First-principles data

| Compound | Space group | Theory | Theoretical band gap [eV] |
|---|---|---|---|
| NaLi2Bi | Fm-3m | DFT (r2SCAN) | 0.86 |